Computed values

With DFT (r2SCAN), we obtain for cadmium monosulfide (CdS) (No. 186) (wurtzite phase, under uniaxial tensile stress in the [0001] direction) a transverse strain (perpendicular to the load and to [2-1-10], at 15% tensile strain) of -3.6 %, a transverse strain (perpendicular to the load and to [2-1-10], at 16.9% tensile strain) of -3.6 %, a transverse strain (perpendicular to the load and to [2-1-10], at 17.5% tensile strain) of -3.5 %, a transverse strain (perpendicular to the load and to [2-1-10], at 18.1% tensile strain) of -3.5 %, a transverse strain (perpendicular to the load and to [2-1-10], at 18.8% tensile strain) of -3.3 % and a transverse strain (perpendicular to the load and to [2-1-10], at 20% tensile strain) of -2.8 %. Calculations on GaSb (F-43m) (in compression along [111], other stresses relaxed) with DFT (r2SCAN) yield a transverse strain (along [1-10], at 12% compressive strain) of 3.2 % and a transverse strain (along [1-10], at 14% compressive strain) of 3.8 %.